r²SCAN predicts that Ba2PtAgZn in P2_1/m has a D(EF) of 0.63 per eV per atom.
r²SCAN predicts that Rb5OsO6 in C2/m has a cell volume per atom of 19 Å³/atom.